DFT results

* PdAuAg₆ (space group P6̄m2, No. 187): DFT (r2SCAN) density of states within about 0.4 eV of the Fermi level 0.249 states/eV per atom
* Mg₂Si (space group Fm3̄m, No. 225), Bi atom occupying a Si lattice site, 1/16 substitution: hybrid DFT (HSE06) theoretical widest gap near the Fermi level 0.395 eV, theoretical gap between filled and empty levels 0.000 eV [experiment: undoped Mg2Si (antifluorite, Fm-3m): band gap 0.77 eV (0 K)]
* FeIr3 (space group Pm-3m): WC density of states within about 0.4 eV of the Fermi level 1.269 states/eV per atom, spin polarisation near the Fermi level 19.51 %, largest spin moment on one atom 2.584 μB
* Cu2ZrTe3 (space group C2/m), (001) surface, 7.1 Å film: DFT (LDA) density of states within about 0.2 eV of the Fermi level 0.124 states/eV per atom